| formula | space group | theory | result |
|---|---|---|---|
| Li8Ta8OS15 | P3m1, no. 156 | r2SCAN | theoretical density 6.75 g/cc; formation energy with respect to competing phases 33 meV/atom; E_coh 5.34 eV atom⁻¹ |
| Cs4CrAgAs3 | P21/m, no. 11 | r2SCAN | theoretical density 4.49 g/cc; E_coh 2.44 eV atom⁻¹ |
| TiRh2Be | Fm-3m, no. 225 | r2SCAN | theoretical density 8.58 g/cc; E_coh 5.70 eV atom⁻¹; density of states at the Fermi level 0.082 per eV per atom |
| Sc2NiAl | Fm-3m | r2SCAN | theoretical density 4.11 g/cc; formation energy with respect to competing phases 98 meV/atom; E_coh 4.49 eV atom⁻¹; density of states at the Fermi level 0.54 per eV per atom |